Q: What does r²SCAN+rVV10 give for the band of the antisymmetric Si-H stretch of SiH3 bonded to Si (one mode per cell) at the reacting site before the step SiH3* → SiH* + H2(g) (at two bonded surface atoms (Si-SiH3 and Si-H)) on Si(110) surface with all other sites capped by H (1.3 nm² cell) (remark: not checked against measurements; this method's intensities are noisy on Si and Ge, and weak ones by twofold or more)?
A: The per-cell infrared absorption intensity for light polarized normal to the surface is 0.0 km/mol.

Q: What does DFT (r2SCAN) give for an O atom (bonded to 2 Ga and 1 Zn; 2.97 Å from the defect) at an O vacancy holding two H (charge +2; as one H on metal and a hydroxyl; the missing O was bonded to 2 In, 1 Ga and 1 Zn; nearest metals In at 2.0 Å, Zn at 2.1 Å, Ga at 2.3 Å, In at 2.8 Å and Zn at 3.2 Å) in amorphous-phase InGaZnO4 (remark: not checked against measurements; a learned potential made the glass; without the cell's charged background, about 0.2 eV higher per unit of positive charge; with the core hole its sign may differ)?
A: The initial-state contribution to the O 1s binding energy shift from the average over O atoms in the defect-free film is 0.63 eV and the initial-state O 1s core-level shift (CLS) from the same atom's binding energy in the pristine structure is 0.04 eV.

Task: estimate the DFT (r2SCAN) result for S-for-Al substitution at the CSL interface of RuAl(110) and WC-type TaN(0001) (Ta-terminated) (one solute atom per 1.51 nm², matched at 6:10 surface cells, rotated by 24.7°, TaN strained by 1.6% and -0.5%) (remark: this method missed its lab check; an idealized interface, with no sites tried inside the TaN; the host has moments that may be an artifact; may not be fully relaxed; the conductor would break within itself first).
Answer: change in Griffith work of interfacial separation per solute atom (Rice-Wang, negative if embrittling), solute on the RuAl fracture surface -0.34 eV and change in interfacial work of separation ΔW_sep per area, solute on the RuAl side after fracture -0.04 J/m^2

Q: What does transition-state theory on HSE06-D3(BJ)//r²SCAN+rVV10 give for the etch step (*O)3HfF + HCl(g) → (*O)2HfClF···*OH (HCl adding across the Hf-O back bond; Hf in place of the reacting Si atom) on hydroxylated α-cristobalite SiO2(101) (4.9 OH/nm², single silanols) (1.63 nm² cell) (remark: r2SCAN+rVV10 missed its lab check on barriers)?
A: The log₁₀[r(1 Torr, 250 °C)/s⁻¹] for reaction from the gas phase (r per free site) is 4.0 and the log₁₀[r(1 Torr, 600 °C)/s⁻¹] for reaction from the gas phase (r per free site) is 3.4.

Q: What does RPBE//rev-vdW-DF2 give for a CHC surface species on NiSi(010) with Ni and Si in the outermost layer (axis lengths b < a < c) (remark: the same calculation in rev-vdW-DF2 missed its lab check)?
A: The energy of formation from CH4(g) and H2(g) is 3.46 eV.

Q: What does r²SCAN+rVV10 give for Cr on Mo's site beside O on S's site in free-standing monolayer 2H-MoS2?
A: The stable charge state at midgap Fermi level is 0.00 e.

Task: estimate the optB88-vdW//rev-vdW-DF2 result for the elementary step Al(CH3CH(CH2)CH3)3Cl* + RuCl3* → Al(CH3CH(CH2)CH3)2Cl* + Ru(CH3CH(CH2)CH3)Cl3* on the Al termination of RuAl(100) (remark: the same calculation in rev-vdW-DF2 missed its lab check; a bond is so stretched that an adsorbate may be little more than its pieces; the barrier may be far too high, as the path may not begin at the reactant's lowest pose; only an estimate, as no saddle converged).
Answer: activation energy relative to the separately adsorbed reactants 0.91 eV

Task: estimate the HSE06 on r²SCAN geometries result for an O atom (bonded to 2 In and 1 Ga; 3.91 Å from the defect) at interstitial H (charge -1; as a hydroxyl; nearest metals In at 2.6 Å, In at 2.6 Å, In at 2.7 Å, Ga at 2.8 Å and In at 2.8 Å) in amorphous oxide with a metal composition of In:Ga:Zn = 2:2:1 (remark: such values missed their lab check; a learned potential made the glass; it may ionize in a larger cell; metals trap two of the electrons, and in HSE06 such forms are almost never as stable as charge +1).
Answer: oxygen-17 quadrupolar coupling C_Q 3.13 MHz

Task: estimate the HSE06-D3(BJ)//r²SCAN+rVV10 result for the reaction [C6H5S]* + MoCl5 → Cl* + [C6H5S]MoCl4 at a full inhibitor layer of benzenethiol (bound by PhSH + NH2* → C6H5S* + NH3; 3.4 per nm²), less one molecule per cell, on amorphous Si3N4 surface with 4.3 NH2 nm⁻² and 4.3 NH nm⁻² (1.16 nm² cell) (remark: not checked against measurements; its edge-sharing tetrahedra may be unusually reactive; its electronic state is in doubt; one patch of a glass that a learned potential made; the slab has a lower form).
Answer: adsorbed-product state energy with respect to the isolated reactants -1.52 eV

Task: estimate the HSE06 on r²SCAN geometries result for a recoiling C atom in silicon carbide (SiC) (No. 216) (bonded to 4 Si, 184-atom cell at 0 K, kicked about 3° off [110], 33° from pointing at a bonded neighbour, on a line that passes 0.2 Å from the C atom 3.1 Å ahead, one trajectory after a recoil of 24.8 eV) (remark: not checked against measurements).
Answer: stored defect energy after relaxation 7.55 eV

Q: What does r²SCAN+rVV10//rev-vdW-DF2 give for *CH2CH → *C2H2 + *H over Co(0001) (remark: not checked against measurements)?
A: The reaction energy at infinite separation of the adsorbed species is -0.94 eV.

Task: estimate the r²SCAN+rVV10//rev-vdW-DF2 result for *AlH2Cl → *AlH2 + *Cl over Cu(111) (remark: the same calculation in rev-vdW-DF2 missed its lab check).
Answer: intrinsic activation energy of the surface step, from the adsorbed reactant 0.48 eV and transition-state energy referenced to the vapor-phase reactant -1.63 eV